Calculated properties

crystal & symmetry & theory & result \\
\hline
orthorhombic Sn$_{9}$Ti$_{3}$O$_{16}$ & C222, No. 21 & r2SCAN+U & bulk modulus 71 GPa \\
tetragonal Sc$_{2}$BiBa$_{4}$O$_{6}$ & I4/mmm, No. 139 & DFT-r2SCAN & surface energy of the most stable facet and termination 0.58 J m⁻²; work function of the most stable termination of the lowest-energy surface 1.71 eV \\